Computed values

At the r²SCAN level, Pt9ZnIn2 (space group P4/mmm) shows a Zn-site V$_{zz}$ of -0.20 ×10²¹ V/m², a Zn-site field-gradient asymmetry parameter of 0.00, a Zn quadrupolar coupling magnitude of 0.581 MHz, a highest Zn NQR frequency of 0.174 MHz, an In-site V$_{zz}$ of 0.58 ×10²¹ V/m² and an In-site field-gradient asymmetry parameter of 0.00. According to r²SCAN, La$_4$Sn$_2$C (space group I4/mmm, tetragonal) has a Sn-site V$_{zz}$ of -7.90 ×10²¹ V/m², a Sn-site field-gradient asymmetry parameter of 0.00, a C-site V$_{zz}$ of 1.25 ×10²¹ V/m² and a C-site field-gradient asymmetry parameter of 0.00.